Sn6Ge5Pb (P3m1) by PET-MAD-S 1.6 (machine-learned potential) => VRH shear modulus G 21.14 GPa, Young's modulus E in the Hill approximation 55.03 GPa, elastic stiffness coefficient c11 73.08 GPa, elastic stiffness coefficient c12 31.63 GPa, elastic stiffness coefficient c13 29.18 GPa, elastic stiffness coefficient c33 91.92 GPa